{"compound": "Co3Al2Si3", "space_group": "P-1", "method": "DFT (r2SCAN)", "formation energy from the elements [eV/atom]": -0.35}
{"compound": "PtAgAu", "space_group": "#156", "method": "DFT (r2SCAN)", "formation energy from the elements [eV/atom]": -0.04}